DFT results

bare TiN(100) slab, MoO2Cl2 adsorbed on a full inhibitor layer of HCOOH (bound by HCOOH → CHO2* + ½ H2; 5.6 per nm²), less one molecule per cell,, 1.78 nm² periodic slab model
functional: r2SCAN+rVV10
shortest adsorbate–surface O–Ti distance (O of the adsorbate, Ti of the surface): 1.92 angstrom
z(Mo, precursor) − z(top heavy atom, undisturbed layer): 0.5 angstrom
q_Bader of the adsorbed molecule: -1.08 e

clean TiSi2(001) with the C54 structure, tricarbonyl(trimethylenemethane)ruthenium adsorbed on a full inhibitor layer of acetic acid (bound by AcOH → C2H3O2* + H*; 3.2 per nm²), 1.57 nm² periodic slab model
functional: r2SCAN+rVV10
remark: the slab has a lower form
shortest adsorbate–surface O–Ti distance (O of the adsorbate, Ti of the surface): 2.30 angstrom
z(Ru, precursor) − z(top heavy atom, undisturbed layer): 0.6 angstrom
q_Bader of the adsorbed molecule: -0.06 e